Formula	Space group	Functional	Remark	Result
ZnHg2SeTe2	P3m1	Stillinger-Weber (force field)	-	shear modulus (Hill average) 17.19 GPa; Young's modulus (Hill average) 46.10 GPa; elastic constant C11 75.08 GPa; elastic constant C12 37.57 GPa; elastic constant C13 34.01 GPa; elastic constant C33 73.41 GPa
AgBO₂ (silver metaborate)	No. 12	MACE-MPA-0 (machine-learned potential)	-	shear modulus (Hill average) 20.89 GPa; Young's modulus (Hill average) 55.49 GPa; Poisson's ratio (Hill average) 0.328; longitudinal speed of sound in a polycrystal 4.179 km/s; transverse speed of sound in a polycrystal 2.113 km/s; elastic Debye temperature 297.1 K
barium copper oxide (BaCu₂O₂)	No. 141	GGA-PBEsol	-	shear modulus (Hill average) 21.89 GPa; Young's modulus (Hill average) 59.98 GPa; elastic constant C11 106.3 GPa; elastic constant C12 39.13 GPa; elastic constant C13 68.13 GPa; elastic constant C33 167.9 GPa
NaSr₂InI₂Br₄	No. 1	MACE-MPA-0 (machine-learned potential)	-	shear modulus (Hill average) 5.13 GPa; Young's modulus (Hill average) 13.90 GPa; highest zone-centre vibration of the computed cell 132.8 cm⁻¹; energy of mixing from NaSr2InBr6 and NaSr2InI6 in the R3 structure 6.227 meV/atom; Poisson's ratio (Hill average) 0.354; longitudinal speed of sound in a polycrystal 2.511 km/s
intermetallic TiNbRu₃Al	No. 38	PET-MAD-S 1.6 (machine-learned potential)	-	shear modulus (Hill average) 109.4 GPa; Young's modulus (Hill average) 276.4 GPa; Poisson's ratio (Hill average) 0.264; longitudinal speed of sound in a polycrystal 6.194 km/s; transverse speed of sound in a polycrystal 3.508 km/s; elastic Debye temperature 474.5 K
K2SCl4	I4/mmm	vdW-DF2	-	shear modulus (Hill average) 8.45 GPa; Young's modulus (Hill average) 21.56 GPa; elastic constant C11 33.51 GPa; elastic constant C12 8.59 GPa; elastic constant C13 8.64 GPa
cesium aluminum silicide (CsAlSi)	No. 194	LDA	-	shear modulus (Hill average) 22.98 GPa; Young's modulus (Hill average) 56.59 GPa; elastic constant C11 96.10 GPa; elastic constant C12 32.71 GPa; elastic constant C13 6.35 GPa; elastic constant C33 54.43 GPa
BaGeSb	No. 187	PET-MAD-S 1.6 (machine-learned potential)	-	shear modulus (Hill average) 13.21 GPa; Young's modulus (Hill average) 35.60 GPa; elastic constant C11 64.93 GPa; elastic constant C12 54.44 GPa; elastic constant C13 12.60 GPa; elastic constant C33 68.54 GPa
intermetallic TiNb₅Fe₄Pd₂	No. 139	MACE-MPA-0 (machine-learned potential)	-	shear modulus (Hill average) 38.64 GPa; Young's modulus (Hill average) 108.0 GPa; highest zone-centre vibration of the computed cell 286.1 cm⁻¹; energy of mixing from Ti3Fe2Pd and Nb3Fe2Pd in the P4/mmm structure -12.30 meV/atom; Poisson's ratio (Hill average) 0.398; longitudinal speed of sound in a polycrystal 5.096 km/s
intermetallic Co₄Ni₆CuAg	No. 139	EAM (force field)	-	shear modulus (Hill average) 55.86 GPa; Young's modulus (Hill average) 148.2 GPa; highest zone-centre vibration of the computed cell 302.9 cm⁻¹; energy of mixing from Co2Ni3Cu and Co2Ni3Ag in the P4/mmm structure 8.722 meV/atom; Poisson's ratio (Hill average) 0.327; longitudinal speed of sound in a polycrystal 4.917 km/s
HfSnS₂Se₂	No. 44	PET-OMAD-S (machine-learned potential)	-	shear modulus (Hill average) 23.90 GPa; Young's modulus (Hill average) 59.44 GPa; Poisson's ratio (Hill average) 0.243; longitudinal speed of sound in a polycrystal 3.442 km/s; transverse speed of sound in a polycrystal 2.004 km/s; elastic Debye temperature 229.0 K
CaPd2Sb	R-3m	PET-OMAD-S (machine-learned potential)	-	shear modulus (Hill average) 30.32 GPa; Young's modulus (Hill average) 77.50 GPa; elastic constant C11 168.9 GPa; elastic constant C12 72.66 GPa; elastic constant C13 23.19 GPa; elastic constant C33 53.59 GPa
yttrium palladium germanide (Y₂Pd₂Ge)	No. 71	MACE-MPA-0 (machine-learned potential)	-	shear modulus (Hill average) 29.20 GPa; Young's modulus (Hill average) 79.08 GPa; Poisson's ratio (Hill average) 0.354; longitudinal speed of sound in a polycrystal 4.196 km/s; transverse speed of sound in a polycrystal 1.996 km/s; elastic Debye temperature 242.3 K
GaAl₆As₅Sb₂	No. 160	GGA-PBEsol	-	shear modulus (Hill average) 35.70 GPa; Young's modulus (Hill average) 90.45 GPa; elastic constant C11 117.8 GPa; elastic constant C12 40.07 GPa; elastic constant C13 34.23 GPa
intermetallic Rb₂SrIn	No. 123	PET-OMat-S (machine-learned potential)	-	shear modulus (Hill average) 4.13 GPa; Young's modulus (Hill average) 10.39 GPa; elastic constant C11 11.49 GPa; elastic constant C12 4.36 GPa; elastic constant C13 5.72 GPa; elastic constant C33 9.79 GPa
beryllium magnesium mercury selenide (Be₂MgHgSe₄)	No. 82	PET-OMat-S (machine-learned potential)	-	shear modulus (Hill average) 28.27 GPa; Young's modulus (Hill average) 72.75 GPa; elastic constant C11 87.66 GPa; elastic constant C12 45.28 GPa; elastic constant C13 43.80 GPa; elastic constant C33 72.61 GPa
zirconium niobium vanadium nitride (Zr₂NbVN₄)	No. 156	GGA-PBEsol	-	shear modulus (Hill average) 144.4 GPa; Young's modulus (Hill average) 371.6 GPa; elastic constant C11 508.1 GPa; elastic constant C12 151.3 GPa; elastic constant C13 184.4 GPa; elastic constant C33 566.0 GPa
potassium gold arsenide (K₂AuAs)	No. 63	GGA-PBEsol	-	shear modulus (Hill average) 11.02 GPa; Young's modulus (Hill average) 28.50 GPa; Poisson's ratio (Hill average) 0.293; longitudinal speed of sound in a polycrystal 2.729 km/s; transverse speed of sound in a polycrystal 1.476 km/s
MoIn₂SbO₈	No. 65	SevenNet-0 (machine-learned potential)	not the ground state	shear modulus (Hill average) 65.38 GPa; Young's modulus (Hill average) 174.4 GPa; Poisson's ratio (Hill average) 0.334; longitudinal speed of sound in a polycrystal 6.462 km/s; transverse speed of sound in a polycrystal 3.229 km/s; elastic Debye temperature 462.3 K
intermetallic W₈NbMo	No. 2	PET-OMat-S (machine-learned potential)	-	shear modulus (Hill average) 123.2 GPa; Young's modulus (Hill average) 321.8 GPa; highest zone-centre vibration of the computed cell 263.8 cm⁻¹; energy of mixing from W4Mo and W4Nb in the I4/m structure -3.221 meV/atom; Poisson's ratio (Hill average) 0.306; longitudinal speed of sound in a polycrystal 5.106 km/s
intermetallic V₂MoIr	No. 123	MACE-MPA-0 (machine-learned potential)	-	shear modulus (Hill average) 93.22 GPa; Young's modulus (Hill average) 247.5 GPa; elastic constant C11 365.3 GPa; elastic constant C12 149.5 GPa; elastic constant C13 194.3 GPa; elastic constant C33 345.4 GPa
strontium gold magnesium phosphide (Sr₃Au₂Mg₂P₄)	No. 164	HSE	-	shear modulus (Hill average) 42.89 GPa; Young's modulus (Hill average) 105.3 GPa; elastic constant C11 141.3 GPa; elastic constant C12 48.45 GPa; elastic constant C13 28.95 GPa; elastic constant C33 99.46 GPa
titanium tungsten niobium silicide (TiW₂NbSi₄)	No. 25	PET-OMat-S (machine-learned potential)	-	shear modulus (Hill average) 45.00 GPa; Young's modulus (Hill average) 124.0 GPa; Poisson's ratio (Hill average) 0.378; longitudinal speed of sound in a polycrystal 5.194 km/s; transverse speed of sound in a polycrystal 2.302 km/s; elastic Debye temperature 312.4 K
intermetallic NbPt	No. 10	PET-OMat-S (machine-learned potential)	-	shear modulus (Hill average) 105.0 GPa; Young's modulus (Hill average) 271.9 GPa; Poisson's ratio (Hill average) 0.295; longitudinal speed of sound in a polycrystal 4.995 km/s; transverse speed of sound in a polycrystal 2.695 km/s; elastic Debye temperature 351.5 K